Calculated properties

BaCrS3 (space group P63/mmc) was studied in DFT (r2SCAN), where its TDDFT absorption depth at 30.4 nm equals 95.3 nm, its TDDFT absorption depth at 58.4 nm equals 6.5 nm, its R(30.4 nm) from TDDFT equals 0.42 %, its R(58.4 nm) from TDDFT equals 23.4 % and its α⁻¹(30.4 nm)/α⁻¹(58.4 nm) equals 14.6. Within DFT (LDA), europium platinum boride (EuPt$_4$B) (space group P6/mmm) is found to have a TDDFT absorption depth at 30.4 nm of 11.8 nm, a TDDFT absorption depth at 58.4 nm of 6.2 nm, a R(30.4 nm) from TDDFT of 2.31 % and a R(58.4 nm) from TDDFT of 13.2 %. Within DFT (LDA), barium europium sulfide (BaEuS$_6$) (space group P$\bar{4}$) is found to have a TDDFT absorption depth at 30.4 nm of 65.0 nm, a TDDFT absorption depth at 58.4 nm of 10.8 nm, a R(30.4 nm) from TDDFT of 0.56 %, a R(58.4 nm) from TDDFT of 10.8 % and an α⁻¹(30.4 nm)/α⁻¹(58.4 nm) of 6.0. Within DFT (LDA), magnesium aluminum oxide (Mg$_3$Al$_2$O$_6$) (space group C2/m) is found to have a TDDFT absorption depth at 30.4 nm of 23.4 nm, a TDDFT absorption depth at 58.4 nm of 6.9 nm, a R(30.4 nm) from TDDFT of 0.68 % and a R(58.4 nm) from TDDFT of 20.8 %. lithium aluminum disulfide (space group I$\bar{4}$2d) was studied in DFT (LDA), where its TDDFT absorption depth at 30.4 nm equals 421.1 nm, its TDDFT absorption depth at 58.4 nm equals 26.7 nm, its R(30.4 nm) from TDDFT equals 0.15 %, its R(58.4 nm) from TDDFT equals 5.8 % and its α⁻¹(30.4 nm)/α⁻¹(58.4 nm) equals 15.8. molybdenum aluminum boride (MoAl$_3$B$_8$) (space group R$\bar{3}$m) was studied in DFT (r2SCAN), where its TDDFT absorption depth at 30.4 nm equals 28.9 nm, its TDDFT absorption depth at 58.4 nm equals 11.6 nm, its R(30.4 nm) from TDDFT equals 0.70 % and its R(58.4 nm) from TDDFT equals 32.8 %. barium protactinium sulfide (Ba$_2$PaS$_6$) (space group I$\bar{4}$m2) was studied in DFT (LDA), where its TDDFT absorption depth at 30.4 nm equals 57.7 nm, its TDDFT absorption depth at 58.4 nm equals 8.6 nm, its R(30.4 nm) from TDDFT equals 0.62 %, its R(58.4 nm) from TDDFT equals 14.1 % and its α⁻¹(30.4 nm)/α⁻¹(58.4 nm) equals 6.7. Within DFT (LDA), molybdenum beryllium carbide (MoBe$_4$C$_3$) (space group R$\bar{3}$m) is found to have a TDDFT absorption depth at 30.4 nm of 16.3 nm, a TDDFT absorption depth at 58.4 nm of 8.0 nm, a R(30.4 nm) from TDDFT of 1.23 % and a R(58.4 nm) from TDDFT of 33.8 %. Within DFT (LDA), Li2VCl6 (space group P-31m) is found to have a TDDFT absorption depth at 30.4 nm of 139.0 nm, a TDDFT absorption depth at 58.4 nm of 9.3 nm, a R(30.4 nm) from TDDFT of 0.25 %, a R(58.4 nm) from TDDFT of 11.5 % and an α⁻¹(30.4 nm)/α⁻¹(58.4 nm) of 15.0. Within DFT (LDA), molybdenum rhodium silicide (MoRhSi) (space group Pnma) is found to have a TDDFT absorption depth at 30.4 nm of 9.3 nm, a TDDFT absorption depth at 58.4 nm of 7.2 nm, a R(30.4 nm) from TDDFT of 1.88 % and a R(58.4 nm) from TDDFT of 27.4 %. cesium hexachlorotungstate(IV) (space group I4/mmm) was studied in DFT (LDA), where its TDDFT absorption depth at 30.4 nm equals 75.4 nm, its TDDFT absorption depth at 58.4 nm equals 10.1 nm, its R(30.4 nm) from TDDFT equals 0.28 %, its R(58.4 nm) from TDDFT equals 12.7 % and its α⁻¹(30.4 nm)/α⁻¹(58.4 nm) equals 7.4. Within DFT (LDA), neptunium hafnium nitride (NpHfN$_2$) (space group R$\bar{3}$m) is found to have a TDDFT absorption depth at 30.4 nm of 9.1 nm, a TDDFT absorption depth at 58.4 nm of 8.7 nm, a R(30.4 nm) from TDDFT of 2.48 % and a R(58.4 nm) from TDDFT of 8.8 %.